{"formula": "Ag1 P2(100) surface", "sg": "P2_1/c", "case": "slab thickness = 11.3 Å", "xc": "DFT (PBEsol)", "surface energy [J/m²]": 0.42}
{"formula": "Hf1 Zr1", "sg": "P-6m2", "xc": "DFT (PBEsol)", "cell length a [Å]": 3.172, "c [Å]": 5.054, "volumetric mass density [g/cm3]": 10.17, "average nearest-neighbour interatomic distance [Å]": 3.121, "shortest interatomic distance [Å]": 3.121}
{"formula": "Bi2 S3 Sb2 Te3", "case": "Ti incorporated on the Sb sublattice (Ti(Sb)) (6-fold site) in a sheet, 1 out of 4", "xc": "DFT (PBE)", "cell length a [Å]": 4.151, "cell length b [Å]": 7.246, "thickness t measured between outermost atomic centres [Å]": 7.467, "average bond length at the dopant site (6 nearest neighbors) [Å]": 2.774, "per-atom area change ΔA/A0 [%]": -0.448}
{"formula": "bulk Janus 3R-MoSSe", "case": "two-dimensional (2D) nanosheet, 2 layers thick", "xc": "DFT-LDA", "remark": "doubtful", "EA [eV]": 3.87}